{"formula": "Y3NiAl3Ge2", "sg": "P31m", "xc": "HISS+SOC", "density of states within about 0.4 eV of the Fermi level [states/eV per atom]": 0.361}
{"formula": "Sc2Pd5Au5", "sg": "C2/m", "case": "neutral Au vacancy (next to 2 Au, 8 Pd and 2 Sc), 36-atom cell", "xc": "r²SCAN+SOC", "density of states within about 0.4 eV of the Fermi level [states/eV per atom]": 0.322}
{"formula": "RaSnF6", "sg": "R-3", "case": "(11-20) facet, 3.8 Å slab", "xc": "r2SCAN", "ionization energy [eV]": 9.43}
{"formula": "Bi8Te3", "sg": "C2/m", "case": "Sn on the Bi site (site 4 of 4), sublattice concentration 1/24", "xc": "PET-OMat-S (machine-learned potential)", "remark": "doubtful: it includes the strain energy of another functional's geometry", "substitution energy [eV]": 0.25}